Simulation summary

Q: What does vdW-DF-cx give for Zn2GaAl2 (space group I4/mmm, #139)?
A: The formation energy from the elements is 0.13 eV/atom.

Q: What does LDA give for Ti2Ge (space group P63/mmc, #194)?
A: The formation energy from the elements is -0.66 eV/atom.

Q: What does SevenNet-0 (machine-learned potential) give for Fe2Co3Pt (space group P4mm, #99) (remark: doubtful: it relaxed to a cell whose proportions differ from the given one's by over 8%)?
A: The formation energy from the elements is 0.02 eV/atom.

Task: estimate the r2SCAN result for Ba2SrSeO6 (space group Fm-3m, #225) (remark: doubtful: it includes the strain energy of another functional's geometry).
Answer: formation energy from the elements -2.36 eV/atom

Q: What does r²SCAN+SOC give for MgZrAuPd (space group F-43m, #216)?
A: The formation energy from the elements is -0.69 eV/atom.

Q: What does PBEsol give for Mg2CdHg4Se7 (space group R3m, #160)?
A: The formation energy from the elements is -0.54 eV/atom.

Task: estimate the PBEsol result for Ir3ZnGa2 (space group P4/mmm, #123).
Answer: formation energy from the elements -0.37 eV/atom

Q: What does PBEsol give for KMg4Sb3 (space group R-3m, #166)?
A: The formation energy from the elements is -0.45 eV/atom.